Task: estimate the HSE06-D3(BJ)//r2SCAN+rVV10 with a CCSD(T) cluster correction result for the reaction O-H* + NbF5 → O-NbF4* + HF (first ligand exchange) on α-cristobalite SiO2(101) with 4.9 single silanols per nm² (1.63 nm² cell) (remark: r2SCAN+rVV10 missed its lab check on barriers).
Answer: activation barrier (from the adsorbed state) 0.70 eV, transition-state energy (relative to the separated reactants) -0.61 eV, reverse barrier (from the adsorbed products) 0.56 eV and overall barrier (largest rise from any state to a later one, desorption included) 1.04 eV

Task: estimate the rev-vdW-DF2//r2SCAN+rVV10 result for the reaction Ru(EtCp)2 → C14H17Ru* + H* (by C-H scission, on the surface's metal atoms; Ru(EtCp)2 = bis(ethylcyclopentadienyl)ruthenium) at a full inhibitor layer of butanethiol (bound by BuSH → C4H9S* + ½ H2; 5.6 per nm²) on bare TiN(100) slab (1.78 nm² of surface per supercell) (remark: not checked against measurements; from a constrained structure, not a true saddle; its electronic state is in doubt; the inhibitors move aside, over an unknown barrier; the reference layer relaxed to a lower form).
Answer: activation barrier (from the adsorbed state) 4.35 eV

Q: What does ωB97M-V//r2SCAN+rVV10 give for the reaction imidazole → N2C3H3* + H* (by N-H scission) on amorphous Al2O3 with 7.2 OH per 100 Å² of surface (1.11 nm² of surface per supercell) (remark: r2SCAN+rVV10 missed its lab check on barriers; one patch of a glass that a learned potential made; the slab has a lower form)?
A: The activation barrier (from the adsorbed state) is 1.79 eV and the transition-state energy (relative to the separated reactants) is 0.20 eV.

Q: What does r2SCAN+rVV10 give for the reaction CH3* + H* → CH4(g) (recombinative desorption) at the two atoms of the upper terrace's last dimer (Ge-CH3 and Ge-H) on otherwise clean Si(001)-(2×1) with rebonded SB step edges (slab model with a 4.73 nm² lateral cell) (remark: this method missed its lab check on barriers; a higher saddle may lie on the way; other bonds change too; the steps were kept buckled, though a level form with spins is lower in some methods; the surface rearranged as it relaxed)?
A: The activation barrier is 2.22 eV.

Task: estimate the rev-vdW-DF2//r2SCAN+rVV10 result for the reaction AsH2C(CH3)3(g) → AsHC(CH3)3* + H* (dissociative adsorption) at neighbouring atoms of two dimers in one row (bare Si and bare Si) on clean Si(001)-2×1 (2.36 nm² cell) (remark: r2SCAN+rVV10 missed its lab check on barriers; the path was followed in a higher electronic state).
Answer: activation barrier (from the adsorbed state) 0.29 eV, transition-state energy (relative to the separated reactants) -1.02 eV and reverse barrier 1.04 eV

Q: What does HSE06-D3(BJ)//r2SCAN+rVV10 give for the reaction N-H* + WCl5 → N-WCl4* + HCl (first ligand exchange) on β-Si3N4(0001) terminated with 6.0 NH2 and 6.0 NH groups per nm² (slab model with a 1.50 nm² lateral cell) (remark: r2SCAN+rVV10 missed its lab check on barriers; a lower path may exist)?
A: The activation barrier (from an intermediate) is 0.52 eV, the transition-state energy (relative to the separated reactants) is -1.34 eV and the reverse barrier (from an intermediate) is 0.37 eV.

Q: What does HSE06-D3(BJ)//r2SCAN+rVV10 give for the etch step (*Ge)3GeCl + NH3(g) → (*Ge)3Ge(NH2) + HCl(g) (NH3 replacing Cl) on Ge(111) surface with each topmost Ge atom bonded to one Cl atom (simulation box with 1.25 nm² in-plane area) (remark: r2SCAN+rVV10 missed its lab check on barriers; other bonds change too)?
A: The activation barrier (from the adsorbed state) is 0.73 eV, the transition-state energy (relative to the separated reactants) is 0.60 eV, the reverse barrier (from an intermediate) is 0.47 eV and the overall barrier (largest rise from any state to a later one, desorption included) is 0.75 eV.

Q: What does optB88-vdW//r2SCAN+rVV10 give for the reaction imidazole → N2C3H3* + H* (by N-H scission) on amorphous HfO2 with 6.7 OH per nm² (1.19 nm² cell) (remark: r2SCAN+rVV10 missed its lab check on barriers; one patch of a glass that a learned potential made)?
A: The activation barrier (from the adsorbed state) is 0.77 eV and the transition-state energy (relative to the separated reactants) is -0.76 eV.

Task: estimate the r2SCAN+rVV10 result for the reaction PH3(g) → PH2* + H* (dissociative adsorption; PH2 goes to the Ga atom and H to the P atom) at the two atoms of one dimer (bare Ga and bare P) on clean (2×4)-reconstructed (001) surface of GaP with mixed dimers (slab model with a 2.36 nm² lateral cell) (remark: this method missed its lab check on barriers).
Answer: activation barrier (from the adsorbed state) 0.95 eV, transition-state energy (relative to the separated reactants) 0.23 eV and reverse barrier 1.20 eV

Task: estimate the r2SCAN+rVV10 result for the reaction C6H6N* + H2 → aniline + H* at a full inhibitor layer of aniline (bound by aniline → C6H6N* + ½ H2; 2.6 per nm²) on clean (110) facet of Mo (1.54 nm² of surface per supercell) (remark: this method missed its lab check on layers' densities and losses; a higher saddle may lie on the way).
Answer: activation barrier (from the adsorbed state) 1.18 eV and transition-state energy (relative to the separated reactants) 1.12 eV

Q: What does rev-vdW-DF2//r2SCAN+rVV10 give for the reaction N-H* + Ru(EtCp)(NC4H4) → N-Ru(EtCp)* + pyrrole (Ru(EtCp)(NC4H4) = (ethylcyclopentadienyl)(pyrrolyl)ruthenium) on AlN(0001) with 0.75 ML NH2 + 0.25 ML NH3 on the surface Al atoms (1.00 nm² of surface per supercell) (remark: r2SCAN+rVV10 missed its lab check on barriers; a higher saddle may lie on the way; other bonds change too; the polar slab has an unscreened field)?
A: The activation barrier (from the adsorbed state) is 2.16 eV and the transition-state energy (relative to the separated reactants) is 1.45 eV.

Task: estimate the r2SCAN+rVV10 result for the etch step *WF5 + *F → WF6(g) (the W is an adatom, and takes F from the terrace) on W(110) with a terrace F coverage of 8.0 nm⁻² (periodic surface cell, 1.13 nm² in area) (remark: not checked against measurements; a higher saddle may lie on the way).
Answer: activation barrier 1.61 eV, reverse barrier (from the adsorbed products) 0.08 eV and overall barrier (largest rise from any state to a later one, desorption included) 3.55 eV

Task: estimate the r2SCAN+rVV10 result for the reaction SiH3(NSi2H6) → SiH2(NSi2H6)* + H* on clean (111) facet of Cu (0.88 nm² of surface per supercell) (remark: this method missed its lab check on barriers).
Answer: activation barrier (from the adsorbed state) 0.04 eV and transition-state energy (relative to the separated reactants) -1.29 eV

Task: estimate the r2SCAN+rVV10 result for the reaction SiH2Cl2(g) → SiHCl2* + H* (dissociative adsorption) at two neighbouring top atoms (bare C and bare C) on otherwise H-covered 4H-SiC(000-1) (slab model with a 0.98 nm² lateral cell) (remark: this method missed its lab check on barriers; a spin crossing wasn't calculated).
Answer: activation barrier (from the adsorbed state) 0.16 eV, transition-state energy (relative to the separated reactants) -0.22 eV, reverse barrier 4.24 eV and overall barrier (largest rise from any state to a later one) 0.16 eV

Task: estimate the rev-vdW-DF2//r2SCAN+rVV10 result for the reaction BuSH → SBu* + H* (by S-H scission; BuSH = butanethiol) on hydroxylated (-111) surface of monoclinic ZrO2, with 4.5 bridging OH groups per nm² (1.33 nm² of surface per supercell) (remark: r2SCAN+rVV10 missed its lab check on barriers; includes a rearrangement of the surface).
Answer: activation barrier (from the adsorbed state) 0.19 eV